DFT results

crystal, symmetry, system, functional, "nearest-neighbour N–Al distance, charge state +1 [Å]", "nearest-neighbour N–Al distance, charge state 0 [Å]", "nearest-neighbour N–Al distance, charge state -2 [Å]", "nearest-neighbour N–Al distance, charge state -3 [Å]"
ordered AlSb0.5As0.5, P-4m2, "nitrogen in an interstitial position, alloy with an ordered atomic arrangement", r²SCAN+rVV10, 1.81, 1.81, 1.89, 1.92